When B on C's site in 3C-SiC in F-43m (3C polytype, charge +1, spin 1, about C3v symmetry) is calculated with DD-PBE0 on HSE06 geometries (remark: such values missed their lab check; the ground state is unsure; not corrected for spin contamination), the zero-field splitting D (spin-spin part only) is 2997 MHz and the size of the zero-field splitting E (spin-spin part only) is 0.00 MHz.